Computed values

Task: estimate the r2SCAN+rVV10 result for SiMe2Cl2 adsorbed on bare anatase TiO2(101) (molecular adsorbate, areal density 0.86 nm⁻²) (remark: at best metastable, as a reacted form is lower in r2SCAN+rVV10).
Answer: Q_Bader(adsorbate), net 0.06 e and vacuum level shift upon adsorption -1.02 eV

Task: estimate the rev-vdW-DF2 result for CH2CHCH2 on the Co/Si-terminated (110) surface of CoSi2.
Answer: adsorbate net charge from Bader charge analysis -0.85 e, ΔWF on adsorption, 1.21 nm² per adsorbate -0.52 eV and highest harmonic vibrational frequency of the adsorbate 3046 1/cm